DFT results

Formula & System & Functional & Remark & Result \\
\hline
gaseous TaCl4(OAc) & name: (acetato)tetrachlorotantalum & ωB97X-D3(BJ) & - & zero-point energy correction 1.564 eV \\
gaseous SiBr3I⁻ & doublet, anion of: tribromoiodosilane & ωB97X-D3(BJ) & - & zero-point energy correction 0.103 eV; minimum harmonic frequency ω_min 48 cm^-1; highest harmonic vibrational frequency 407 cm^-1 \\
gaseous Rh(allyl)2⁺ & singlet, cation of: bis(allyl)rhodium & ωB97X-D3(BJ) & - & zero-point energy correction 3.911 eV \\
gaseous ZnMe(dmp)⁺ & doublet, cation of: (3-dimethylaminopropyl)(methyl)zinc & ωB97X-D3(BJ) & - & zero-point energy correction 5.539 eV \\
gaseous SnH2(py) & name: dihydrido(pyridine)tin & ωB97X-D3(BJ) & - & zero-point energy correction 2.821 eV \\
gaseous ZrCpH2 & name: (cyclopentadienyl)dihydridozirconium & ωB97X-D3(BJ) & - & zero-point energy correction 2.573 eV \\
gaseous AlCl2(OSiMe3)⁻ & doublet, anion of: dichloro(trimethylsiloxo)aluminium & ωB97X-D3(BJ) & - & zero-point energy correction 3.231 eV \\
gaseous GeCl2(NH2)⁺ & singlet, cation of: amidodichlorogermanium & ωB97X-D3(BJ) & - & zero-point energy correction 0.806 eV; minimum harmonic frequency ω_min 149 cm^-1; highest harmonic vibrational frequency 3684 cm^-1 \\
gaseous Sn(SiH3)3 & name: tris(silyl)tin & ωB97X-D3(BJ) & - & zero-point energy correction 2.037 eV \\
gaseous Zr(SiH3)Cl3 & name: trichloro(silyl)zirconium & ωB97X-D3(BJ) & - & zero-point energy correction 0.761 eV; minimum harmonic frequency ω_min 70 cm^-1; highest harmonic vibrational frequency 2227 cm^-1 \\
gaseous RuH2F2 & name: difluorodihydridoruthenium & ωB97X-D3(BJ) & - & zero-point energy correction 0.518 eV; minimum harmonic frequency ω_min 185 cm^-1; highest harmonic vibrational frequency 2322 cm^-1 \\
gaseous Co(allyl)⁻ & quartet, anion of: (allyl)cobalt & ωB97X-D3(BJ) & a ground state's spin is unsure & zero-point energy correction 1.832 eV \\
gaseous MoF(OH)⁻ & sextet, anion of: fluoro(hydroxo)molybdenum & ωB97X-D3(BJ) & a ground state's spin is unsure & zero-point energy correction 0.345 eV \\
gaseous GeMe3⁻ & singlet, anion of: trimethylgermanium & ωB97X-D3(BJ) & - & zero-point energy correction 2.902 eV \\
gaseous MnCp⁻ & sextet, anion of: (cyclopentadienyl)manganese & ωB97X-D3(BJ) & - & zero-point energy correction 2.259 eV \\
gaseous InMe(OH2)⁻ & doublet, in loosely held pieces, anion of: aqua(methyl)indium & ωB97X-D3(BJ) & - & zero-point energy correction 1.536 eV; minimum harmonic frequency ω_min 25 cm^-1; highest harmonic vibrational frequency 3810 cm^-1 \\